Formula; Space group; Theory; Result
Ba₂Pd₃Sn; #166; r²SCAN; "states at the Fermi level per eV per atom of its element (Ba 5d) 0.86; states at the Fermi level per eV per atom of its element (Pd 4d) 0.39; states at the Fermi level per eV per atom of its element (Sn 5s) 0.15; states at the Fermi level per eV per atom of its element (Sn 5p) 0.48"
Ba2MgAu3Zn4; P-4m2; r²SCAN; "states at the Fermi level per eV per atom of its element (Ba 5d) 0.78; states at the Fermi level per eV per atom of its element (Au 5d) 0.052; states at the Fermi level per eV per atom of its element (Zn 3d) 0.004"
Ti₃Ta₄Nb₄; #12; r²SCAN; "states at the Fermi level per eV per atom of its element (Ti 3d) 1.51; states at the Fermi level per eV per atom of its element (Ta 5d) 1.06; states at the Fermi level per eV per atom of its element (Nb 4d) 1.17"
Ag2VSe4; P-42m; r2SCAN+rVV10; "states at the Fermi level per eV per atom of its element (Ag 4d) 0.26; states at the Fermi level per eV per atom of its element (V 3d) 0.093; states at the Fermi level per eV per atom of its element (Se 4p) 0.72"
Y₂Rh₂Si₃; #63; r²SCAN; "states at the Fermi level per eV per atom of its element (Y 4d) 0.61; states at the Fermi level per eV per atom of its element (Rh 4d) 0.57; states at the Fermi level per eV per atom of its element (Si 3p) 0.26"
NbNiCuZn; #216; r²SCAN; "states at the Fermi level per eV per atom of its element (Nb 4d) 0.74; states at the Fermi level per eV per atom of its element (Ni 3d) 0.27; states at the Fermi level per eV per atom of its element (Cu 3d) 0.16; states at the Fermi level per eV per atom of its element (Zn 3d) 0.008"
Eu3GdAl8; R3m; r²SCAN; "states at the Fermi level per eV per atom of its element (Eu 5d) 0.53; states at the Fermi level per eV per atom of its element (Eu 4f) 0.72; states at the Fermi level per eV per atom of its element (Gd 5d) 0.62; states at the Fermi level per eV per atom of its element (Gd 4f) 0.033; states at the Fermi level per eV per atom of its element (Al 3p) 0.25"
Ca₂Si₃; #63; r²SCAN; "states at the Fermi level per eV per atom of its element (Ca 3d) 0.42; states at the Fermi level per eV per atom of its element (Si 3p) 0.25"
TlMo₆O₁₇; #164; r2SCAN+U; "states at the Fermi level per eV per atom of its element (Tl 6s) 0.00; states at the Fermi level per eV per atom of its element (Tl 6p) 0.001; states at the Fermi level per eV per atom of its element (Mo 4d) 0.12; states at the Fermi level per eV per atom of its element (O 2p) 0.012"
Ta₆Nb₅Pt; #71; r²SCAN; "states at the Fermi level per eV per atom of its element (Ta 5d) 0.72; states at the Fermi level per eV per atom of its element (Nb 4d) 0.91; states at the Fermi level per eV per atom of its element (Pt 5d) 0.18"
La₃Ni₂Zn; #14; r²SCAN; "states at the Fermi level per eV per atom of its element (La 5d) 0.89; states at the Fermi level per eV per atom of its element (La 4f) 0.10; states at the Fermi level per eV per atom of its element (Ni 3d) 0.30; states at the Fermi level per eV per atom of its element (Zn 3d) 0.011"
Ag₁₂Au₃In; #123; r²SCAN; "states at the Fermi level per eV per atom of its element (Ag 4d) 0.042; states at the Fermi level per eV per atom of its element (Au 5d) 0.061; states at the Fermi level per eV per atom of its element (In 5s) 0.12; states at the Fermi level per eV per atom of its element (In 5p) 0.48"
RaCuS₃; #4; r2SCAN+rVV10; "states at the Fermi level per eV per atom of its element (Ra 6d) 0.11; states at the Fermi level per eV per atom of its element (Cu 3d) 0.74; states at the Fermi level per eV per atom of its element (S 3p) 0.65"
Ca₂MgIr₄Ge₃; #115; r²SCAN; "states at the Fermi level per eV per atom of its element (Ca 3d) 0.22; states at the Fermi level per eV per atom of its element (Ir 5d) 0.35; states at the Fermi level per eV per atom of its element (Ge 4s) 0.054; states at the Fermi level per eV per atom of its element (Ge 4p) 0.27"
Ba3SrZn4; P4/mmm; r²SCAN; "states at the Fermi level per eV per atom of its element (Ba 5d) 0.90; states at the Fermi level per eV per atom of its element (Sr 4d) 0.81; states at the Fermi level per eV per atom of its element (Zn 3d) 0.005"
WRh₂Zn₂; #65; r²SCAN; "states at the Fermi level per eV per atom of its element (W 5d) 0.69; states at the Fermi level per eV per atom of its element (Rh 4d) 0.41; states at the Fermi level per eV per atom of its element (Zn 3d) 0.007"
GeAs₃; #166; r2SCAN+rVV10; "states at the Fermi level per eV per atom of its element (Ge 4s) 0.11; states at the Fermi level per eV per atom of its element (Ge 4p) 0.24; states at the Fermi level per eV per atom of its element (As 4s) 0.024; states at the Fermi level per eV per atom of its element (As 4p) 0.16"
Mg₄MoPt₁₅; #123; r²SCAN; "states at the Fermi level per eV per atom of its element (Mo 4d) 1.06; states at the Fermi level per eV per atom of its element (Pt 5d) 0.78"
Ba₃Sr₃In₂Ga; #189; r²SCAN; "states at the Fermi level per eV per atom of its element (Ba 5d) 0.44; states at the Fermi level per eV per atom of its element (Sr 4d) 0.32; states at the Fermi level per eV per atom of its element (In 5s) 0.012; states at the Fermi level per eV per atom of its element (In 5p) 0.66; states at the Fermi level per eV per atom of its element (Ga 4s) 0.011; states at the Fermi level per eV per atom of its element (Ga 4p) 0.37"
BaCuZn; #187; r²SCAN; "states at the Fermi level per eV per atom of its element (Ba 5d) 0.95; states at the Fermi level per eV per atom of its element (Cu 3d) 0.061; states at the Fermi level per eV per atom of its element (Zn 3d) 0.005"
Tl₃Bi₂CrTe₆; #12; r2SCAN+rVV10; "states at the Fermi level per eV per atom of its element (Tl 6s) 0.005; states at the Fermi level per eV per atom of its element (Tl 6p) 0.017; states at the Fermi level per eV per atom of its element (Bi 6s) 0.00; states at the Fermi level per eV per atom of its element (Bi 6p) 0.011; states at the Fermi level per eV per atom of its element (Cr 3d) 0.10; states at the Fermi level per eV per atom of its element (Te 5s) 0.003"
YMg₃Cu; #65; r²SCAN; "states at the Fermi level per eV per atom of its element (Y 4d) 1.37; states at the Fermi level per eV per atom of its element (Cu 3d) 0.071"
BiNb6Te8; P-3; r²SCAN; "states at the Fermi level per eV per atom of its element (Bi 6s) 0.007; states at the Fermi level per eV per atom of its element (Bi 6p) 1.19; states at the Fermi level per eV per atom of its element (Nb 4d) 0.62; states at the Fermi level per eV per atom of its element (Te 5s) 0.016; states at the Fermi level per eV per atom of its element (Te 5p) 0.14"
HfZrNi2Cu2In2; P-4m2; r²SCAN; "states at the Fermi level per eV per atom of its element (Hf 5d) 0.62; states at the Fermi level per eV per atom of its element (Zr 4d) 0.69; states at the Fermi level per eV per atom of its element (Ni 3d) 0.39; states at the Fermi level per eV per atom of its element (Cu 3d) 0.12; states at the Fermi level per eV per atom of its element (In 5s) 0.010; states at the Fermi level per eV per atom of its element (In 5p) 0.21"
Y6SnGe2Te3; C2/m; r2SCAN+rVV10; "states at the Fermi level per eV per atom of its element (Y 4d) 0.16; states at the Fermi level per eV per atom of its element (Sn 5s) 0.00; states at the Fermi level per eV per atom of its element (Sn 5p) 0.21; states at the Fermi level per eV per atom of its element (Ge 4s) 0.00; states at the Fermi level per eV per atom of its element (Ge 4p) 0.095; states at the Fermi level per eV per atom of its element (Te 5s) 0.001"
Ho₂Sb₅; #11; r2SCAN+rVV10; "states at the Fermi level per eV per atom of its element (Ho 5d) 0.17; states at the Fermi level per eV per atom of its element (Sb 5s) 0.029; states at the Fermi level per eV per atom of its element (Sb 5p) 0.23"
CaIrInSn; #38; r²SCAN; "states at the Fermi level per eV per atom of its element (Ca 3d) 0.25; states at the Fermi level per eV per atom of its element (Ir 5d) 0.42; states at the Fermi level per eV per atom of its element (In 5s) 0.044; states at the Fermi level per eV per atom of its element (In 5p) 0.35; states at the Fermi level per eV per atom of its element (Sn 5s) 0.032; states at the Fermi level per eV per atom of its element (Sn 5p) 0.38"
ZrCuAs2; I4/mmm; r²SCAN; "states at the Fermi level per eV per atom of its element (Zr 4d) 0.73; states at the Fermi level per eV per atom of its element (Cu 3d) 0.065; states at the Fermi level per eV per atom of its element (As 4s) 0.028; states at the Fermi level per eV per atom of its element (As 4p) 0.16"
RhSnIrO₆; #102; r²SCAN; "states at the Fermi level per eV per atom of its element (Rh 4d) 0.29; states at the Fermi level per eV per atom of its element (Sn 5s) 0.009; states at the Fermi level per eV per atom of its element (Sn 5p) 0.009; states at the Fermi level per eV per atom of its element (Ir 5d) 0.43; states at the Fermi level per eV per atom of its element (O 2p) 0.10"
Ba₂Cu₃P₄; #72; r²SCAN; "states at the Fermi level per eV per atom of its element (Ba 5d) 0.12; states at the Fermi level per eV per atom of its element (Cu 3d) 0.17; states at the Fermi level per eV per atom of its element (P 3p) 0.38"
Rh2PdIn4; I4/mmm; r²SCAN; "states at the Fermi level per eV per atom of its element (Rh 4d) 0.56; states at the Fermi level per eV per atom of its element (Pd 4d) 0.19; states at the Fermi level per eV per atom of its element (In 5s) 0.040; states at the Fermi level per eV per atom of its element (In 5p) 0.29"
SnIrS₃; #11; r2SCAN+rVV10; "states at the Fermi level per eV per atom of its element (Sn 5s) 0.24; states at the Fermi level per eV per atom of its element (Sn 5p) 0.18; states at the Fermi level per eV per atom of its element (Ir 5d) 0.27; states at the Fermi level per eV per atom of its element (S 3p) 0.22"